crystal & space group & case & functional & remark & result \\
\hline
Pt2TaMg & No. 123 & - & HSE & - & calculated energy gap 0.00 eV \\
BeAlGaTe4 & I-4 & 1 + 1 superlattice & r²SCAN & - & cell volume per atom 29.0 Å³ per atom \\
NiCoW8 & No. 83 & 1 + 1 superlattice & GGA-PBEsol & - & cell volume per atom 14.8 Å³ per atom \\
Ca2Co3Pb & R-3m & - & GGA-PBEsol & - & E_f 0.13 eV atom⁻¹ \\
ordered YCd0.5Zn0.5 & No. 51 & - & r²SCAN & - & E_f -0.41 eV atom⁻¹ \\
Co4DyLaB2C2 & No. 38 & 1 + 1 superlattice & HSE12 & not the ground state & DOS within ~0.4 eV of E_F 0.231 states/eV per atom; spin polarization around the Fermi energy 12.62 %; largest atomic spin magnetic moment 5.083 μB \\
ordered Mg0.5Zn0.5O & No. 156 & 2 + 2 superlattice & r²SCAN+rVV10 & - & cell volume per atom 11.7 Å³ per atom \\
AgRb2P & No. 63 & - & HSE & - & a 10.39 Å; unit cell dimension b 7.916 Å; lattice parameter c 6.208 Å; density 4.030 g/cm³; mean distance to the closest neighbouring atom 2.985 Å; mean interatomic distance between silver and its 2 nearest neighbouring atoms 2.453 Å \\
Sr4SbBiO & No. 107 & - & vdW-DF-cx & doubtful: it includes the strain energy of another functional's geometry & E_f -1.77 eV atom⁻¹ \\
TiZrSeTe3 & No. 6 & - & r²SCAN+D3(BJ) & - & mean interatomic distance between zirconium and its 6 nearest neighbouring atoms 2.843 Å \\
Ti6AlSn & P-6m2 & 1 + 1 superlattice & r²SCAN+SOC & doubtful: it includes the strain energy of another functional's geometry & E_f -0.31 eV atom⁻¹ \\
AgCuPd3Sb & No. 47 & 1 + 1 superlattice & r²SCAN+SOC & - & calculated energy gap 0.00 eV \\